Computed values

- B$_{6}$P$_{2}$AsSb$_{3}$ (P3m1), neutral Vac$_{Sb}$ center (site 2 of 3), 48-atom cell: SOGGA theoretical HOMO-LUMO gap 0.129 eV
- delafossite CuInO$_{2}$ (R$\bar{3}$m), Mn$_{In}$ center, 1 in 7: MGGAC theoretical HOMO-LUMO gap 0.000 eV
- Si$_{5}$Ge$_{2}$Sn$_{3}$ (Imm2), neutral Vac$_{Ge}$ center (next to 4 Sn), 30-atom cell: r2SCAN meta-GGA theoretical HOMO-LUMO gap 0.000 eV
- Cd$_{2}$Sn$_{2}$AsSb$_{3}$ (C2), neutral Cd$_{As}$ center, 32-atom cell: GGA-PBEsol theoretical HOMO-LUMO gap 0.000 eV
- FeAs$_{2}$O (Pmc2$_{1}$): evGW0@r2SCAN (remark: doubtful) theoretical HOMO-LUMO gap 0.388 eV
- Na$_{2}$YInI$_{6}$ (R3), Cd$_{Na}$ center (site 2 of 2), 1 in 6: DD-RSH-CAM theoretical HOMO-LUMO gap 1.735 eV, M$_{tot}$ per cell 1 Bohr magnetons, maximum local spin moment 0.514 Bohr magnetons
- Y3Sc5N8 (Pm), neutral N vacancy (site 1 of 8), 32-atom cell: GGA-PBEsol theoretical HOMO-LUMO gap 0.000 eV
- RaCdSbF (P4/nmm), Se substituting for Sb, 1 in 8: GGA-PBEsol theoretical HOMO-LUMO gap 0.000 eV
- Cd3SSeTe (P63mc), O dopant on a S site (O(S)), 1 in 6: B3PW91 theoretical HOMO-LUMO gap 0.902 eV
- SiSb4Te7 (P-3m1): GGA-PBEsol theoretical HOMO-LUMO gap 0.152 eV
- W$_{4}$MoS$_{10}$ (R3m), neutral Vac$_{S}$ center (site 6 of 10), 45-atom cell: r2SCAN0 theoretical HOMO-LUMO gap 1.304 eV
- Hf$_{2}$WIrO$_{8}$ (Cmmm), neutral Vac$_{Hf}$ center, 24-atom cell: GAM theoretical HOMO-LUMO gap 0.000 eV
- In2GaSb3 (P3m1), neutral In vacancy (site 3 of 4), 36-atom cell: r2SCAN+rVV10 theoretical HOMO-LUMO gap 0.000 eV
- WAlO$_{4}$ (C2/m), Sc$_{W}$ center, 1 in 6: DD-PBE0 theoretical HOMO-LUMO gap 1.835 eV, M$_{tot}$ per cell 1 Bohr magnetons, maximum local spin moment 0.287 Bohr magnetons
- Ga2Al3As2Sb3 (R3m): BEEF-vdW theoretical HOMO-LUMO gap 0.000 eV
- SnSi$_{3}$ (P$\bar{4}$m2), neutral Vac$_{Si}$ center (site 3 of 5), 24-atom cell: HSE12 theoretical HOMO-LUMO gap 0.000 eV, maximum local spin moment 0.000 Bohr magnetons
- Ba3W2O9 (R-3c), Gd substituting for W, 1 in 4: r2SCANh theoretical HOMO-LUMO gap 2.147 eV, M$_{tot}$ per cell 4 Bohr magnetons, maximum local spin moment 6.862 Bohr magnetons
- Sn$_{5}$Ge$_{8}$Si (Cm): HSE06 hybrid DFT theoretical HOMO-LUMO gap 0.145 eV
- TiSnTe$_{4}$ (I$\bar{4}$): DFT-LDA theoretical HOMO-LUMO gap 0.000 eV
- Ge$_{7}$Si (Pm), neutral Vac$_{Ge}$ center (site 4 of 7), 32-atom cell: HSE06 hybrid DFT theoretical HOMO-LUMO gap 0.000 eV
- In$_{4}$Ga$_{4}$P$_{3}$As$_{5}$ (P3m1), Se$_{P}$ center (next to 3 Ga and 1 In), 1 in 9: HSE06 hybrid DFT theoretical HOMO-LUMO gap 0.000 eV
- Al$_{3}$NP$_{2}$ (Imm2), Ge$_{N}$ center, 1 in 9: optB86b-vdW theoretical HOMO-LUMO gap 0.000 eV
- SnPt$_{3}$S$_{3}$Se$_{5}$ (Pm), neutral Vac$_{Pt}$ center (next to 1 S and 5 Se), 24-atom cell: HSE06+D3(BJ) theoretical HOMO-LUMO gap 0.096 eV
- Y4S3O4 (Amm2), As substituting for O (site 2 of 3), 1 in 12: CAM-B3LYP theoretical HOMO-LUMO gap 3.551 eV, M$_{tot}$ per cell 1 Bohr magnetons, maximum local spin moment 0.486 Bohr magnetons
- chalcopyrite CuGaTe$_{2}$, P$_{Cu}$ center, 1 in 8: GGA-PBEsol theoretical HOMO-LUMO gap 0.134 eV
- ZrPdGe (Pnma), Ti$_{Zr}$ center, 12.5% Ti: HSE06 hybrid DFT theoretical HOMO-LUMO gap 0.000 eV
- GeSi2 (P-3m1), P substituting for Ge (next to 4 Ge), 1 in 16: OFR2 theoretical HOMO-LUMO gap 0.000 eV
- FeIn$_{2}$S$_{4}$ (I$\bar{4}$2m), neutral Vac$_{Fe}$ center, 35-atom cell: optB88-vdW theoretical HOMO-LUMO gap 0.000 eV
- MgO (P3m1), N$_{O}$ center (site 4 of 6), 1 in 24: HSE06 hybrid DFT theoretical HOMO-LUMO gap 2.334 eV, M$_{tot}$ per cell 1 Bohr magnetons, maximum local spin moment 0.685 Bohr magnetons
- ZnSnSb2 (I-42d), Bi substituting for Sb, 1 in 16: GGA-PBEsol theoretical HOMO-LUMO gap 0.000 eV
- SbBrCl$_{3}$ (P1): r2SCANh theoretical HOMO-LUMO gap 2.323 eV
- V$_{2}$AgO$_{6}$ (P$\bar{1}$): HSE06 hybrid DFT theoretical HOMO-LUMO gap 1.852 eV, maximum local spin moment 0.551 Bohr magnetons